monoclinic C2H4O6P2Sn2 (P21/c, #14) by r²SCAN+rVV10 => elastic stiffness C11 67.3 GPa, elastic stiffness C12 14.3 GPa, elastic stiffness C13 20.5 GPa, elastic stiffness C22 57.7 GPa, elastic stiffness C23 10.2 GPa, elastic stiffness C33 33.2 GPa
monoclinic intermetallic La6CoPd2 (P21/c, #14) by r2SCAN => elastic stiffness C11 49.1 GPa, elastic stiffness C12 26.8 GPa, elastic stiffness C13 25.4 GPa, elastic stiffness C22 56.3 GPa, elastic stiffness C23 22.6 GPa, elastic stiffness C33 47.6 GPa
triclinic intermetallic ScHf2Mn9 (P1, #1) by r2SCAN => elastic stiffness C24 -0.6 GPa, elastic stiffness C25 -0.6 GPa, elastic stiffness C26 3.1 GPa, elastic stiffness C34 -1.8 GPa, elastic stiffness C35 -5.9 GPa, elastic stiffness C36 -1.7 GPa
monoclinic intermetallic Zr3Mn8Al (Cm, #8) by r2SCAN => elastic stiffness C46 -8.2 GPa
cubic intermetallic FePtAl2 (Fm-3m, #225) by r2SCAN => elastic stiffness C11 235 GPa, elastic stiffness C12 117 GPa, elastic stiffness C44 114 GPa
InGeF5 (C2/m) by r²SCAN+rVV10 => elastic stiffness C46 -2.0 GPa
tetragonal La5PtTe4 (lanthanum platinum telluride) (I4/mmm, #139) by r²SCAN+rVV10 => elastic stiffness C11 87.7 GPa, elastic stiffness C12 61.5 GPa, elastic stiffness C13 25.9 GPa, elastic stiffness C33 138 GPa, elastic stiffness C44 18.6 GPa, elastic stiffness C66 65.7 GPa
orthorhombic Sr4GaTaO8 (strontium gallium tantalum oxide) (Cmmm, #65) by r2SCAN => elastic stiffness C44 68.5 GPa, elastic stiffness C55 78.1 GPa, elastic stiffness C66 69.7 GPa
trigonal HfRh2P2 (hafnium rhodium phosphide) (P-3m1, #164) by r2SCAN => elastic stiffness C11 284 GPa, elastic stiffness C12 161 GPa, elastic stiffness C13 141 GPa, elastic stiffness C33 280 GPa, elastic stiffness C44 93.0 GPa, elastic stiffness C14 -2.7 GPa
tetragonal TbAu2Si2 (terbium gold silicide) (I4/mmm, #139) by r2SCAN => elastic stiffness C11 193 GPa, elastic stiffness C12 69.2 GPa, elastic stiffness C13 110 GPa, elastic stiffness C33 205 GPa, elastic stiffness C44 67.0 GPa, elastic stiffness C66 30.9 GPa
rhombohedral Ca2SnS (calcium tin sulfide) (R-3m, #166) by r²SCAN+rVV10 => elastic stiffness C11 78.9 GPa, elastic stiffness C12 27.7 GPa, elastic stiffness C13 28.1 GPa, elastic stiffness C33 116 GPa, elastic stiffness C44 39.8 GPa, elastic stiffness C14 14.6 GPa
tetragonal Sr2Au3ZnGe4 (strontium gold zinc germanide) (P-4m2, #115) by r2SCAN => elastic stiffness C11 112 GPa, elastic stiffness C12 46.0 GPa, elastic stiffness C13 67.4 GPa, elastic stiffness C33 124 GPa, elastic stiffness C44 21.2 GPa, elastic stiffness C66 26.8 GPa
FeAsSe (P21/c) by r2SCAN => elastic stiffness C11 294 GPa, elastic stiffness C12 54.6 GPa, elastic stiffness C13 57.5 GPa, elastic stiffness C22 331 GPa, elastic stiffness C23 44.0 GPa, elastic stiffness C33 294 GPa
monoclinic InSb2Se (C2/m, #12) by r²SCAN+rVV10 => elastic stiffness C11 29.6 GPa, elastic stiffness C12 5.0 GPa, elastic stiffness C13 11.6 GPa, elastic stiffness C22 72.4 GPa, elastic stiffness C23 21.3 GPa, elastic stiffness C33 34.7 GPa
marcasite-type OsP2 (Pnnm, #58) by r2SCAN => elastic stiffness C11 451 GPa, elastic stiffness C12 134 GPa, elastic stiffness C13 143 GPa, elastic stiffness C22 575 GPa, elastic stiffness C23 50.8 GPa, elastic stiffness C33 364 GPa
orthorhombic CaNiGeSi (Cmcm, #63) by r2SCAN => elastic stiffness C11 150 GPa, elastic stiffness C12 62.2 GPa, elastic stiffness C13 33.0 GPa, elastic stiffness C22 166 GPa, elastic stiffness C23 82.5 GPa, elastic stiffness C33 184 GPa
tetragonal Cu3Te2 (copper telluride) (P-421m, #113) by r2SCAN (remark: elastically unstable) => elastic stiffness C11 55.6 GPa, elastic stiffness C12 72.3 GPa, elastic stiffness C13 63.2 GPa, elastic stiffness C33 101 GPa, elastic stiffness C44 20.1 GPa, elastic stiffness C66 12.3 GPa
β-BiFeO3 (Pnma, #62) by r²SCAN+U => elastic stiffness C11 262 GPa, elastic stiffness C12 135 GPa, elastic stiffness C13 135 GPa, elastic stiffness C22 270 GPa, elastic stiffness C23 137 GPa, elastic stiffness C33 281 GPa
W3Mo8 (C2/m) by r2SCAN => elastic stiffness C11 492 GPa, elastic stiffness C12 174 GPa, elastic stiffness C13 190 GPa, elastic stiffness C22 508 GPa, elastic stiffness C23 175 GPa, elastic stiffness C33 492 GPa
monoclinic intermetallic La3AgSn3 (C2/m, #12) by r2SCAN => elastic stiffness C44 47.0 GPa, elastic stiffness C55 25.3 GPa, elastic stiffness C66 34.2 GPa, elastic stiffness C15 -2.6 GPa, elastic stiffness C25 3.6 GPa, elastic stiffness C35 2.0 GPa
triclinic K2Zn(NH2)4 (P-1, #2) by r2SCAN => elastic stiffness C45 -4.3 GPa, elastic stiffness C46 -1.5 GPa, elastic stiffness C56 0.5 GPa
orthorhombic intermetallic Sc5Ga (Cmmm, #65) by r2SCAN => elastic stiffness C11 96.3 GPa, elastic stiffness C12 43.9 GPa, elastic stiffness C13 46.1 GPa, elastic stiffness C22 105 GPa, elastic stiffness C23 43.7 GPa, elastic stiffness C33 96.2 GPa
triclinic Bi2S6O21 (P-1, #2) by r2SCAN => elastic stiffness C11 62.7 GPa, elastic stiffness C12 22.8 GPa, elastic stiffness C13 17.1 GPa, elastic stiffness C22 79.9 GPa, elastic stiffness C23 28.7 GPa, elastic stiffness C33 41.9 GPa
orthorhombic Ag2GaSnTe4 (silver gallium tin telluride) (Fmm2, #42) by r²SCAN+rVV10 => elastic stiffness C44 15.8 GPa, elastic stiffness C55 16.2 GPa, elastic stiffness C66 8.5 GPa